Relaxed structures from a DFT study of these cases:
- an S vacancy with added F near the interface of h-BN on monolayer MoS2
- an S vacancy near the interface of h-BN on monolayer MoS2

They can include metastable forms and reference structures, such as a clean host or a free molecule. Learned potentials proposed many of the starting structures, and made any amorphous part.

A periodic cell (B126Mo26N126S51, charge -3, net moment 1 μB), relaxed in r2SCAN+rVV10:
329
Lattice="11.4384 0 0 0 19.8119 0 0 0 16.3476" pbc="T T T"
S 10.2 1.508 1.448
S 0.953 3.776 1.443
S 9.259 4.604 1.431
S 4.929 0.011 1.511
S 7.062 2.291 1.473
S 6.2 5.333 1.497
S 3.177 6.109 1.463
S 0.052 6.872 1.462
S 8.404 7.63 1.508
S 5.328 8.385 1.524
S 2.246 9.144 1.532
S 10.603 9.906 1.538
S 7.521 10.663 1.549
S 5.773 16.748 1.544
S 2.679 17.485 1.535
S 7.978 19.004 1.48
S 1.823 0.751 1.558
S 3.951 3.035 1.555
S 4.44 11.419 1.554
S 1.355 12.193 1.562
S 9.724 12.947 1.567
S 6.646 13.703 1.56
S 3.558 14.458 1.561
S 0.477 15.257 1.576
S 8.86 15.995 1.554
S 11.069 18.351 1.592
Mo 8.427 0.987 2.941
Mo 10.657 3.264 2.936
Mo 1.406 5.574 2.929
Mo 7.534 4.054 3.028
Mo 9.746 6.345 3.029
Mo 3.198 19.25 3.049
Mo 0.078 0.405 3.142
Mo 5.331 1.785 3.069
Mo 2.134 2.513 3.126
Mo 4.443 4.846 3.057
Mo 6.65 7.102 3.064
Mo 3.569 7.857 3.066
Mo 0.483 8.61 3.066
Mo 8.844 9.384 3.088
Mo 5.762 10.142 3.1
Mo 2.679 10.91 3.102
Mo 11.039 11.666 3.112
Mo 7.962 12.431 3.114
Mo 4.884 13.191 3.114
Mo 1.797 13.968 3.121
Mo 10.162 14.727 3.122
Mo 7.095 15.486 3.106
Mo 4.012 16.239 3.102
Mo 0.934 17.04 3.126
Mo 9.274 17.794 3.092
Mo 6.24 18.544 3.07
S 9.344 4.519 4.528
S 4.933 0.014 4.621
S 7.18 2.267 4.572
S 3.944 3.075 4.627
S 6.222 5.309 4.602
S 3.068 6.034 4.597
S 0.089 6.738 4.574
S 8.423 7.577 4.612
S 5.323 8.341 4.637
S 2.237 9.105 4.63
S 10.607 9.859 4.647
S 5.787 16.78 4.647
S 8.025 19.131 4.615
S 1.947 0.656 4.651
S 7.525 10.636 4.656
S 4.44 11.402 4.66
S 1.359 12.175 4.666
S 9.722 12.936 4.67
S 6.647 13.709 4.665
S 3.567 14.471 4.666
S 0.479 15.259 4.674
S 8.849 16.02 4.66
S 2.708 17.524 4.654
S 11.023 18.401 4.655
S 0.142 2.406 4.868
B 4.886 0.067 7.939
N 6.248 0.538 7.946
B 6.521 1.954 7.945
B 4.068 2.426 7.937
N 5.431 2.897 7.94
B 5.704 4.311 7.929
B 3.251 4.783 7.94
N 4.613 5.255 7.923
B 7.337 6.197 7.944
B 4.886 6.67 7.913
B 2.434 7.141 7.934
N 6.248 7.142 7.928
N 3.796 7.615 7.926
N 1.345 8.086 7.949
B 8.97 8.084 7.948
B 6.519 8.557 7.942
B 10.604 9.972 7.946
N 8.699 0.067 7.981
B 2.434 0.54 7.968
N 3.796 1.01 7.951
B 11.422 1.012 8.001
N 1.346 1.482 8.011
B 8.972 1.482 7.993
N 10.332 1.953 8.025
N 7.882 2.425 7.993
B 1.617 2.897 7.988
N 2.978 3.369 7.968
B 10.605 3.368 8.011
N 0.528 3.841 8.011
B 8.155 3.84 7.985
N 9.516 4.311 8.019
N 7.066 4.783 7.962
B 0.8 5.255 7.982
N 2.161 5.728 7.963
B 9.788 5.725 7.989
N 11.149 6.199 7.994
N 8.699 6.669 7.972
B 11.421 7.612 7.954
N 10.332 8.557 7.953
B 4.069 9.029 7.953
N 7.881 9.03 7.955
B 1.618 9.5 7.953
N 5.431 9.503 7.975
N 2.98 9.974 7.984
N 0.528 10.445 7.963
B 8.153 10.445 7.972
B 5.702 10.916 8.021
N 9.515 10.917 7.966
B 3.252 11.388 8.028
N 7.064 11.389 8.027
B 0.801 11.859 7.986
N 2.163 12.331 8.04
B 9.787 12.332 7.977
B 7.335 12.804 8.038
N 11.15 12.803 7.985
N 8.697 13.275 8.012
B 2.435 13.746 8.048
B 11.422 14.218 7.983
N 1.346 14.688 8.018
B 8.969 14.69 7.991
B 6.518 15.162 8.045
N 10.332 15.161 7.972
B 4.068 15.632 8.05
N 7.88 15.633 8.01
B 1.618 16.105 7.996
N 5.429 16.104 8.046
N 2.979 16.575 8.02
B 10.605 16.577 7.957
N 0.528 17.047 7.969
B 8.153 17.049 7.971
B 5.702 17.519 7.985
N 9.515 17.52 7.961
B 3.251 17.991 7.978
N 7.064 17.991 7.971
B 0.8 18.465 7.969
N 4.613 18.462 7.97
N 2.162 18.935 7.977
B 9.789 18.937 7.967
B 7.338 19.407 7.952
N 11.15 19.408 7.991
N 4.614 11.86 8.071
B 4.885 13.275 8.084
N 6.246 13.746 8.085
N 3.796 14.217 8.091
N 4.885 0.074 11.248
B 8.698 0.075 11.244
N 2.434 0.546 11.246
B 6.247 0.547 11.242
B 3.796 1.018 11.242
N 11.421 1.018 11.238
B 1.345 1.49 11.237
N 8.97 1.49 11.231
N 6.519 1.961 11.232
B 10.332 1.961 11.229
N 4.068 2.433 11.233
B 7.881 2.433 11.227
N 1.617 2.905 11.227
B 5.429 2.905 11.23
B 2.978 3.376 11.228
N 10.604 3.376 11.22
B 0.527 3.848 11.222
N 8.153 3.848 11.22
N 5.702 4.32 11.226
B 9.515 4.32 11.219
N 3.251 4.792 11.226
B 7.064 4.791 11.224
N 0.8 5.264 11.221
B 4.613 5.263 11.228
B 2.162 5.735 11.226
N 9.787 5.735 11.221
N 7.336 6.207 11.227
B 11.149 6.206 11.224
N 4.885 6.679 11.233
B 8.698 6.678 11.228
B 6.247 7.15 11.235
N 2.434 7.151 11.233
B 3.796 7.622 11.238
N 11.422 7.622 11.233
B 1.345 8.093 11.239
N 8.97 8.094 11.239
N 6.519 8.565 11.245
B 10.332 8.565 11.242
N 4.068 9.037 11.249
B 7.881 9.037 11.248
N 7.336 19.415 11.248
N 1.617 9.509 11.252
B 5.43 9.508 11.253
B 2.979 9.98 11.256
N 10.605 9.981 11.255
B 0.528 10.452 11.259
N 8.154 10.452 11.26
N 5.703 10.924 11.264
B 9.515 10.924 11.263
N 3.251 11.396 11.267
B 7.064 11.396 11.266
N 0.8 11.867 11.27
B 4.613 11.867 11.269
B 2.162 12.339 11.271
N 9.788 12.339 11.272
N 7.337 12.811 11.273
B 11.149 12.811 11.274
N 4.885 13.283 11.274
B 8.698 13.283 11.274
N 2.434 13.754 11.276
B 6.247 13.755 11.274
B 3.796 14.226 11.275
N 11.421 14.226 11.277
B 1.345 14.698 11.277
N 8.971 14.698 11.276
N 6.52 15.17 11.273
B 10.332 15.17 11.275
N 4.068 15.641 11.274
B 7.881 15.642 11.272
N 1.617 16.113 11.274
B 5.43 16.113 11.271
B 2.979 16.585 11.271
N 10.605 16.585 11.272
B 0.528 17.057 11.27
N 8.154 17.056 11.266
N 5.702 17.528 11.263
B 9.515 17.529 11.264
N 3.251 18 11.264
B 7.064 18 11.259
N 0.8 18.471 11.261
B 4.613 18.472 11.259
B 2.162 18.944 11.257
N 9.787 18.943 11.254
B 11.149 19.415 11.251
N 10.332 1.968 14.412
B 10.604 3.383 14.402
N 0.526 3.855 14.401
B 8.154 3.854 14.448
N 9.514 4.325 14.393
B 0.798 5.268 14.448
B 9.786 5.739 14.445
N 11.147 6.212 14.445
N 8.698 0.082 14.509
B 2.432 0.555 14.541
N 6.247 0.553 14.536
N 3.794 1.025 14.546
B 11.42 1.027 14.479
N 1.343 1.497 14.478
B 8.971 1.497 14.464
B 6.52 1.969 14.518
B 4.067 2.441 14.535
N 7.881 2.439 14.455
B 1.615 2.912 14.465
N 5.429 2.911 14.52
N 2.977 3.383 14.492
B 5.702 4.325 14.522
B 3.249 4.797 14.513
N 7.064 4.797 14.482
N 4.612 5.269 14.53
N 2.159 5.741 14.488
B 7.336 6.21 14.512
N 8.697 6.683 14.483
B 2.432 7.154 14.531
N 6.246 7.156 14.543
N 3.795 7.628 14.546
B 11.42 7.625 14.516
N 1.343 8.099 14.53
B 8.969 8.097 14.532
B 6.518 8.57 14.547
N 10.331 8.57 14.535
B 4.067 9.043 14.541
N 7.88 9.043 14.541
B 1.616 9.513 14.55
N 5.429 9.516 14.527
N 2.978 9.987 14.525
B 8.151 10.458 14.548
B 5.701 10.93 14.506
B 3.251 11.402 14.506
N 7.062 11.403 14.508
N 4.612 11.874 14.47
N 2.162 12.345 14.511
B 7.334 12.818 14.512
B 4.884 13.289 14.468
N 8.695 13.289 14.545
B 2.434 13.76 14.51
N 6.245 13.761 14.47
N 3.794 14.232 14.466
N 1.344 14.703 14.544
B 6.517 15.176 14.502
B 4.066 15.647 14.496
N 7.878 15.647 14.538
N 5.428 16.118 14.491
N 2.978 16.59 14.523
B 5.7 17.534 14.534
N 7.062 18.006 14.539
N 4.611 18.477 14.546
B 9.787 18.952 14.547
B 7.336 19.422 14.541
N 11.148 19.423 14.526
B 4.884 0.082 14.56
B 4.884 6.683 14.55
B 10.603 9.985 14.568
N 0.527 10.458 14.559
N 9.513 10.93 14.563
B 0.8 11.873 14.557
B 9.785 12.345 14.571
N 11.148 12.817 14.57
B 11.421 14.232 14.578
B 8.968 14.705 14.566
N 10.33 15.175 14.588
B 1.616 16.119 14.558
B 10.603 16.592 14.594
N 0.527 17.062 14.581
B 8.151 17.064 14.561
N 9.513 17.535 14.576
B 3.249 18.007 14.553
B 0.798 18.48 14.567
N 2.16 18.95 14.555

A periodic cell (B126Mo26N126S51, charge -2), relaxed in r2SCAN+rVV10:
329
Lattice="11.4384 0 0 0 19.8119 0 0 0 16.3476" pbc="T T T"
S 1.726 0.831 1.447
S 10.04 1.589 1.416
S 4.778 0.083 1.515
S 6.931 2.374 1.463
S 3.866 3.131 1.501
S 0.737 3.869 1.51
S 9.135 4.665 1.482
S 6.027 5.44 1.505
S 2.944 6.17 1.535
S 8.247 7.697 1.547
S 0.352 15.308 1.537
S 8.713 16.081 1.526
S 5.651 16.862 1.538
S 2.572 17.599 1.52
S 10.928 18.326 1.458
S 7.857 19.174 1.508
S 11.321 6.926 1.551
S 5.151 8.463 1.55
S 2.077 9.217 1.562
S 10.446 9.975 1.563
S 7.367 10.738 1.562
S 4.285 11.506 1.563
S 1.212 12.266 1.564
S 9.577 13.024 1.556
S 6.501 13.794 1.557
S 3.427 14.559 1.554
Mo 11.378 0.326 2.909
Mo 8.316 1.243 3.004
Mo 2.101 2.588 3.037
Mo 10.325 3.311 3.018
Mo 7.359 4.155 3.033
Mo 9.188 17.879 3.048
Mo 5.201 1.871 3.058
Mo 4.284 4.902 3.071
Mo 1.186 5.635 3.084
Mo 9.559 6.405 3.091
Mo 6.478 7.188 3.09
Mo 3.395 7.936 3.105
Mo 0.321 8.698 3.114
Mo 8.684 9.464 3.113
Mo 5.602 10.232 3.114
Mo 2.526 10.995 3.118
Mo 10.89 11.757 3.116
Mo 7.816 12.521 3.113
Mo 4.739 13.289 3.113
Mo 1.662 14.054 3.108
Mo 10.025 14.817 3.095
Mo 6.96 15.585 3.095
Mo 3.886 16.349 3.091
Mo 0.796 17.105 3.063
Mo 6.102 18.655 3.072
Mo 3.005 19.392 3.053
S 4.764 0.103 4.62
S 1.593 0.842 4.575
S 7.003 2.402 4.621
S 3.85 3.112 4.609
S 0.678 3.777 4.579
S 9.096 4.561 4.632
S 6.045 5.396 4.62
S 2.951 6.134 4.643
S 0.341 15.35 4.647
S 8.725 16.128 4.631
S 5.658 16.885 4.641
S 2.552 17.632 4.621
S 10.917 18.474 4.578
S 7.924 19.254 4.572
S 11.318 6.895 4.654
S 8.24 7.668 4.654
S 5.158 8.441 4.658
S 2.082 9.205 4.667
S 10.444 9.971 4.669
S 7.367 10.737 4.667
S 4.288 11.508 4.67
S 1.211 12.277 4.668
S 9.578 13.044 4.662
S 6.507 13.812 4.66
S 3.426 14.581 4.658
B 4.928 0.046 7.915
N 8.742 0.046 7.933
B 2.477 0.519 7.942
N 6.291 0.517 7.915
N 3.839 0.99 7.938
B 9.014 1.461 7.94
B 6.564 1.933 7.925
B 4.111 2.405 7.944
N 5.473 2.876 7.937
B 5.746 4.29 7.937
N 4.655 5.234 7.945
B 4.928 6.649 7.942
N 6.29 7.122 7.944
B 1.661 16.084 7.948
B 10.647 16.556 7.924
N 0.571 17.027 7.921
B 8.196 17.027 7.945
N 9.558 17.499 7.925
B 3.294 17.971 7.936
N 7.107 17.97 7.937
B 0.844 18.444 7.923
N 4.656 18.442 7.934
N 2.205 18.915 7.933
B 9.832 18.915 7.922
B 7.381 19.386 7.915
N 11.193 19.387 7.939
B 0.027 0.99 7.951
N 1.388 1.462 7.98
N 10.376 1.933 7.955
N 7.926 2.404 7.957
B 1.659 2.876 7.995
N 3.021 3.348 7.985
B 10.648 3.347 7.997
N 0.571 3.819 8.032
B 8.198 3.818 7.968
N 9.559 4.29 8.013
B 3.293 4.762 7.973
N 7.108 4.762 7.955
B 0.842 5.232 8.019
N 2.204 5.706 8.003
B 9.83 5.704 8.005
B 7.38 6.176 7.954
N 11.191 6.177 8.024
N 8.741 6.648 7.984
B 2.476 7.12 7.977
B 0.025 7.591 7.99
N 3.838 7.593 7.961
N 1.387 8.064 7.984
B 9.013 8.063 7.976
B 6.562 8.537 7.972
N 10.374 8.536 7.981
B 4.111 9.008 7.984
N 7.924 9.009 7.985
B 1.66 9.479 7.98
N 5.473 9.481 8.004
N 3.022 9.952 8.004
B 10.647 9.951 7.975
N 0.571 10.423 7.979
B 8.195 10.424 8.009
B 5.745 10.896 8.047
N 9.557 10.896 7.997
B 3.295 11.367 8.032
B 0.844 11.838 7.986
N 2.206 12.31 8.022
B 9.829 12.311 7.996
N 11.192 12.781 7.981
N 8.74 13.254 8.029
B 2.478 13.725 8.016
B 0.026 14.197 7.962
N 1.389 14.667 7.974
B 9.012 14.669 7.989
B 6.562 15.14 8.034
N 10.374 15.139 7.952
B 4.111 15.612 8.012
N 7.923 15.611 7.998
N 5.473 16.083 8.017
N 3.023 16.554 7.968
B 5.745 17.498 7.954
N 7.107 11.368 8.058
N 4.656 11.839 8.077
B 7.378 12.783 8.059
B 4.928 13.254 8.078
N 6.289 13.726 8.087
N 3.839 14.196 8.058
N 4.927 0.042 11.221
B 8.74 0.042 11.212
N 2.476 0.514 11.215
B 6.289 0.514 11.217
N 0.025 0.985 11.206
B 3.838 0.986 11.218
B 1.387 1.457 11.211
N 9.012 1.457 11.206
N 6.561 1.929 11.217
B 10.374 1.929 11.209
N 4.11 2.401 11.222
B 7.923 2.401 11.214
N 1.659 2.872 11.217
B 5.472 2.872 11.224
B 3.021 3.344 11.225
N 10.646 3.344 11.215
B 0.57 3.816 11.223
N 8.195 3.816 11.224
N 5.744 4.288 11.234
B 9.557 4.287 11.226
N 3.293 4.76 11.238
B 7.106 4.759 11.236
N 0.842 5.231 11.238
B 4.655 5.231 11.243
B 2.204 5.702 11.245
N 9.829 5.703 11.242
B 11.191 6.174 11.248
N 1.659 16.081 11.247
B 5.472 16.081 11.25
B 3.021 16.553 11.244
N 10.647 16.552 11.239
B 0.57 17.024 11.235
N 8.196 17.024 11.237
N 5.744 17.496 11.236
B 9.557 17.496 11.23
N 3.293 17.967 11.231
B 7.106 17.968 11.23
N 0.842 18.439 11.221
B 4.655 18.439 11.229
B 2.204 18.911 11.221
N 9.829 18.911 11.215
N 7.378 19.383 11.217
B 11.191 19.383 11.212
N 7.378 6.175 11.25
N 4.927 6.646 11.257
B 8.74 6.646 11.253
N 2.476 7.118 11.26
B 6.289 7.118 11.26
N 0.025 7.59 11.263
B 3.838 7.589 11.264
B 1.387 8.061 11.267
N 9.013 8.061 11.267
N 6.562 8.533 11.271
B 10.374 8.533 11.27
N 4.11 9.005 11.274
B 7.923 9.005 11.273
N 1.659 9.477 11.276
B 5.472 9.476 11.275
B 3.021 9.948 11.277
N 10.647 9.948 11.277
B 0.57 10.42 11.278
N 8.196 10.42 11.278
N 5.745 10.892 11.279
B 9.557 10.892 11.278
N 3.293 11.363 11.279
B 7.106 11.364 11.278
N 0.842 11.835 11.278
B 4.655 11.835 11.277
B 2.204 12.307 11.276
N 9.83 12.307 11.276
N 7.379 12.779 11.274
B 11.191 12.779 11.273
N 4.927 13.25 11.272
B 8.74 13.251 11.27
N 2.476 13.722 11.269
B 6.289 13.723 11.269
N 0.025 14.194 11.264
B 3.838 14.194 11.265
B 1.387 14.666 11.26
N 9.013 14.666 11.26
N 6.562 15.137 11.258
B 10.374 15.138 11.254
N 4.11 15.609 11.254
B 7.923 15.61 11.252
B 0.024 0.983 14.434
N 1.385 1.454 14.427
N 10.373 1.925 14.393
B 1.657 2.868 14.433
B 10.645 3.339 14.408
N 0.568 3.812 14.403
N 9.556 4.282 14.434
B 4.926 0.039 14.53
N 8.74 0.038 14.48
B 2.474 0.511 14.489
N 6.288 0.51 14.519
N 3.836 0.982 14.503
B 9.013 1.453 14.451
B 6.561 1.925 14.509
B 4.108 2.397 14.502
N 7.923 2.396 14.464
N 5.47 2.868 14.512
N 3.018 3.34 14.466
B 8.195 3.81 14.476
B 5.743 4.282 14.533
B 3.29 4.753 14.508
N 7.105 4.753 14.522
B 0.84 5.224 14.465
N 4.652 5.226 14.544
N 2.201 5.697 14.499
B 9.828 5.695 14.488
N 11.189 6.168 14.487
N 8.739 6.64 14.534
B 0.023 7.582 14.548
N 5.471 9.473 14.547
B 8.193 10.416 14.549
B 5.743 10.888 14.513
B 3.293 11.359 14.53
N 7.104 11.36 14.503
N 4.654 11.83 14.485
N 2.203 12.302 14.537
B 7.376 12.775 14.493
B 4.926 13.246 14.472
N 8.737 13.246 14.519
B 2.476 13.717 14.524
N 6.287 13.717 14.458
N 3.837 14.188 14.479
N 1.386 14.66 14.548
B 9.009 14.662 14.532
B 6.559 15.133 14.482
B 4.109 15.604 14.497
N 7.92 15.604 14.503
B 1.658 16.077 14.546
N 5.47 16.075 14.484
N 3.02 16.547 14.52
N 0.569 17.02 14.549
B 8.193 17.02 14.524
B 5.743 17.491 14.518
N 9.555 17.492 14.531
B 3.291 17.963 14.529
N 7.104 17.962 14.517
B 0.84 18.437 14.52
N 4.653 18.434 14.526
N 2.202 18.907 14.512
B 9.828 18.908 14.504
B 7.378 19.379 14.518
N 11.19 19.379 14.478
B 7.377 6.168 14.551
B 4.925 6.64 14.572
B 2.474 7.111 14.551
N 6.288 7.113 14.576
N 3.836 7.585 14.572
N 1.385 8.055 14.561
B 9.011 8.055 14.564
B 6.56 8.528 14.569
N 10.372 8.527 14.569
B 4.109 8.999 14.565
N 7.922 9.001 14.563
B 1.658 9.471 14.578
N 3.02 9.944 14.557
B 10.644 9.943 14.584
N 0.569 10.415 14.585
N 9.555 10.888 14.565
B 0.841 11.831 14.573
B 9.827 12.303 14.559
N 11.189 12.774 14.571
B 0.023 14.19 14.568
N 10.372 15.133 14.559
B 10.644 16.549 14.555

A periodic cell (B126Mo26N126S51, charge -2), relaxed in r2SCAN+rVV10:
329
Lattice="11.4384 0 0 0 19.8119 0 0 0 16.3476" pbc="T T T"
S 10.259 1.159 1.41
S 7.166 1.936 1.437
S 8.035 18.649 1.45
S 1.916 0.398 1.471
S 4.134 2.702 1.48
S 1.048 3.465 1.471
S 9.427 4.178 1.505
S 6.323 4.984 1.51
S 3.232 5.745 1.534
S 8.935 15.629 1.533
S 5.846 16.388 1.536
S 2.769 17.169 1.543
S 11.143 17.974 1.516
S 4.974 19.444 1.501
S 0.155 6.489 1.552
S 8.521 7.244 1.554
S 5.426 8.021 1.56
S 2.341 8.782 1.569
S 10.703 9.537 1.576
S 7.623 10.292 1.575
S 4.534 11.061 1.576
S 1.452 11.832 1.579
S 9.815 12.583 1.572
S 6.733 13.338 1.566
S 3.648 14.113 1.571
S 0.57 14.895 1.56
Mo 8.496 0.639 2.902
Mo 0.16 0.049 3.015
Mo 5.443 1.419 3.03
Mo 2.375 2.186 3.026
Mo 10.812 2.825 3.006
Mo 7.637 3.665 3.034
Mo 9.356 17.447 3.049
Mo 4.566 4.462 3.063
Mo 1.478 5.203 3.084
Mo 9.843 5.946 3.089
Mo 6.754 6.735 3.098
Mo 3.668 7.502 3.111
Mo 0.587 8.257 3.122
Mo 8.945 9.014 3.125
Mo 5.859 9.788 3.126
Mo 2.776 10.556 3.13
Mo 11.134 11.317 3.131
Mo 8.056 12.076 3.126
Mo 4.972 12.844 3.126
Mo 1.886 13.622 3.126
Mo 10.249 14.38 3.11
Mo 7.177 15.135 3.1
Mo 4.093 15.907 3.107
Mo 1.006 16.698 3.089
Mo 6.304 18.188 3.055
Mo 3.213 18.963 3.067
S 1.867 0.474 4.621
S 7.274 1.871 4.56
S 4.133 2.676 4.598
S 1.037 3.355 4.626
S 9.445 4.058 4.576
S 6.335 4.927 4.617
S 3.238 5.697 4.642
S 8.939 15.687 4.637
S 5.871 16.434 4.646
S 2.764 17.208 4.643
S 11.105 18.082 4.582
S 8.107 18.778 4.577
S 4.99 19.476 4.604
S 0.152 6.448 4.655
S 8.516 7.205 4.66
S 5.429 7.993 4.666
S 2.346 8.763 4.676
S 10.703 9.526 4.68
S 7.623 10.289 4.679
S 4.538 11.061 4.682
S 1.453 11.837 4.682
S 9.813 12.602 4.676
S 6.74 13.364 4.671
S 3.652 14.135 4.673
S 0.559 14.928 4.663
B 4.853 0.18 7.92
N 8.666 0.181 7.891
B 2.402 0.653 7.909
N 6.215 0.652 7.912
N 3.764 1.124 7.914
B 11.39 1.125 7.895
N 1.312 1.597 7.918
B 8.938 1.597 7.906
B 6.488 2.068 7.92
N 10.3 2.069 7.91
B 4.036 2.539 7.914
N 7.85 2.54 7.948
B 1.584 3.011 7.934
N 5.399 3.011 7.933
N 2.946 3.483 7.935
B 10.572 16.691 7.929
N 0.496 17.161 7.948
B 8.12 17.163 7.934
N 9.482 17.633 7.904
N 7.03 18.105 7.939
B 0.768 18.577 7.915
N 2.13 19.048 7.935
B 9.755 19.049 7.883
B 7.304 19.521 7.904
N 11.117 19.521 7.889
B 10.572 3.483 7.968
N 0.495 3.955 7.984
B 8.122 3.954 7.991
B 5.671 4.425 7.96
N 9.483 4.426 8.027
B 3.218 4.897 7.95
N 7.033 4.897 8.01
B 0.766 5.369 8.005
N 4.581 5.369 7.96
N 2.128 5.841 7.983
B 7.305 6.311 8.024
B 4.853 6.783 7.968
B 2.4 7.255 7.976
N 6.215 7.255 8.001
N 3.763 7.728 7.962
B 11.388 7.726 8.028
N 1.311 8.199 8
B 8.937 8.197 8.036
B 6.487 8.67 7.995
N 10.298 8.67 8.035
B 4.035 9.143 7.971
N 7.848 9.142 8.015
B 1.584 9.614 7.99
N 5.398 9.615 7.984
N 2.946 10.087 7.989
B 10.571 10.085 8.001
N 0.495 10.558 7.999
B 8.12 10.557 7.996
B 5.669 11.031 8.006
N 9.482 11.029 7.992
B 3.219 11.503 8.022
N 7.031 11.502 8.007
B 0.768 11.974 8.006
N 4.58 11.975 8.042
N 2.13 12.446 8.043
B 9.755 12.445 7.982
B 7.303 12.918 8.011
N 11.117 12.917 7.996
N 8.665 13.389 7.989
B 11.39 14.332 7.992
N 1.313 14.803 8.037
B 8.937 14.805 7.97
B 6.486 15.277 8.027
N 10.3 15.274 7.962
N 7.847 15.747 7.982
B 1.585 16.219 8.007
N 5.396 16.219 8.049
N 2.946 16.69 8.039
B 5.669 17.634 7.982
B 3.218 18.105 7.977
N 4.58 18.576 7.97
B 9.755 5.839 8.05
N 11.116 6.312 8.052
N 8.665 6.783 8.064
B 4.852 13.39 8.065
B 2.402 13.861 8.059
N 6.214 13.861 8.054
N 3.763 14.333 8.094
B 4.035 15.748 8.064
N 4.854 0.178 11.213
B 8.667 0.178 11.203
N 2.403 0.649 11.209
B 6.215 0.65 11.208
B 3.764 1.121 11.211
N 11.39 1.121 11.199
B 1.313 1.593 11.206
N 8.939 1.593 11.198
N 6.488 2.065 11.208
B 10.301 2.064 11.202
N 4.037 2.536 11.216
B 7.849 2.536 11.207
N 1.586 3.008 11.214
B 5.398 3.008 11.218
B 2.947 3.479 11.223
N 10.573 3.48 11.212
B 0.496 3.951 11.221
N 8.122 3.951 11.22
N 5.671 4.423 11.232
B 9.484 4.423 11.225
N 3.22 4.895 11.239
B 7.033 4.894 11.236
N 0.769 5.367 11.241
B 4.581 5.366 11.246
B 2.13 5.838 11.25
N 9.756 5.838 11.245
N 1.586 16.216 11.248
B 5.399 16.217 11.249
B 2.947 16.688 11.244
N 10.573 16.688 11.237
B 0.496 17.16 11.233
N 8.122 17.16 11.232
N 5.671 17.631 11.232
B 9.484 17.631 11.225
N 3.22 18.103 11.227
B 7.033 18.103 11.223
N 0.769 18.574 11.216
B 4.582 18.575 11.223
B 2.131 19.046 11.216
N 9.756 19.046 11.207
N 7.305 19.518 11.208
B 11.118 19.518 11.206
N 7.305 6.31 11.255
B 11.118 6.31 11.252
N 4.854 6.782 11.264
B 8.667 6.781 11.259
N 2.403 7.254 11.269
B 6.216 7.253 11.268
B 3.765 7.725 11.274
N 11.39 7.726 11.272
B 1.314 8.197 11.277
N 8.939 8.197 11.277
N 6.488 8.669 11.283
B 10.301 8.668 11.28
N 4.037 9.14 11.287
B 7.85 9.14 11.285
N 1.586 9.612 11.289
B 5.399 9.612 11.289
B 2.948 10.084 11.29
N 10.573 10.084 11.29
B 0.497 10.556 11.29
N 8.122 10.556 11.291
N 5.671 11.027 11.293
B 9.484 11.027 11.29
N 3.22 11.499 11.292
B 7.033 11.499 11.29
N 0.769 11.971 11.29
B 4.582 11.971 11.29
B 2.131 12.443 11.287
N 9.756 12.442 11.286
N 7.305 12.914 11.284
B 11.118 12.915 11.283
N 4.854 13.386 11.282
B 8.667 13.386 11.278
N 2.403 13.857 11.277
B 6.216 13.858 11.276
B 3.765 14.33 11.272
N 11.39 14.329 11.27
B 1.313 14.801 11.265
N 8.939 14.801 11.263
N 6.488 15.273 11.26
B 10.301 15.273 11.257
N 4.037 15.745 11.257
B 7.85 15.745 11.252
N 10.3 2.061 14.434
N 7.85 2.532 14.444
B 10.572 3.475 14.426
N 0.495 3.948 14.441
B 8.122 3.946 14.437
N 9.483 4.419 14.403
B 9.755 5.832 14.445
B 4.853 0.172 14.502
N 8.666 0.174 14.497
B 2.401 0.645 14.506
N 6.215 0.644 14.496
N 3.763 1.116 14.51
B 11.388 1.117 14.483
N 1.312 1.589 14.486
B 8.939 1.589 14.463
B 6.489 2.06 14.489
B 4.036 2.531 14.518
B 1.584 3.004 14.486
N 5.399 3.003 14.498
N 2.946 3.475 14.509
B 5.672 4.417 14.506
B 3.218 4.889 14.531
N 7.033 4.889 14.462
B 0.766 5.361 14.478
N 4.581 5.361 14.538
N 2.128 5.833 14.524
B 7.305 6.303 14.496
N 11.116 6.305 14.464
N 8.666 6.776 14.47
N 6.215 7.247 14.55
B 11.388 7.718 14.528
B 8.938 8.189 14.531
N 10.299 8.662 14.542
N 4.581 11.967 14.547
N 2.131 12.438 14.543
B 4.853 13.382 14.508
B 2.403 13.853 14.505
N 6.214 13.853 14.509
N 3.764 14.324 14.466
N 1.314 14.795 14.501
B 6.486 15.269 14.497
B 4.036 15.74 14.455
N 7.848 15.74 14.523
B 1.585 16.211 14.489
N 5.397 16.211 14.453
N 2.947 16.682 14.451
B 10.573 16.684 14.541
N 0.496 17.154 14.508
B 8.12 17.156 14.524
B 5.669 17.626 14.475
N 9.483 17.627 14.535
B 3.219 18.097 14.475
N 7.03 18.098 14.492
B 0.768 18.57 14.508
N 4.58 18.569 14.471
N 2.13 19.04 14.489
B 9.756 19.043 14.521
B 7.304 19.514 14.503
N 11.117 19.514 14.504
B 4.853 6.775 14.569
B 2.401 7.247 14.569
N 3.763 7.719 14.596
N 1.311 8.191 14.567
B 6.487 8.662 14.579
B 4.036 9.134 14.607
N 7.849 9.134 14.567
B 1.584 9.606 14.594
N 5.398 9.607 14.6
N 2.947 10.079 14.599
B 10.572 10.077 14.586
B 8.121 10.55 14.591
N 0.495 10.55 14.591
B 5.67 11.023 14.583
N 9.482 11.022 14.596
B 3.219 11.495 14.568
N 7.031 11.495 14.581
B 0.769 11.966 14.579
B 9.755 12.438 14.595
B 7.303 12.911 14.563
N 11.118 12.909 14.578
N 8.665 13.382 14.576
B 11.39 14.325 14.552
B 8.938 14.798 14.56
N 10.3 15.268 14.553
